Calculated properties

At the DFT (r2SCAN) level, YLuGe2 in Pbcm (periodic 2/2 multilayer) shows an average bond length from Lu to its 7 closest atoms of 2.969 Å.